First-principles data

Compound & Space group & System & Functional & Remark & Calculated E$_g$ [eV] & expt. \\
\hline
ordered Si$_{0.5}$Ge$_{0.5}$ & P-6m2 & under biaxial strain of -1.2% in the (10-10) plane & HSE06 & - & 0.88 & Si0.5Ge0.5 (alloy, amorphous): optical gap = 1.45 eV (film, hydrogenated a-Si,Ge:H, about 50 at.% Ge, glow discharge, Tauc plot) \\
BaAg2S2 & P-3m1 & - & PBEsol & doubtful & 0.79 & - \\
zinc-blende GaAs & F-43m & - & GW (G₀W₀@PBEsol) & - & 1.31 & band gap = 1.43 eV (sphalerite, at Γ) \\
ordered Si$_{0.5}$Ge$_{0.25}$Sn$_{0.25}$ & P-4m2 & under biaxial strain of -0.5% in the (001) plane & B3PW91 & - & 1.25 & - \\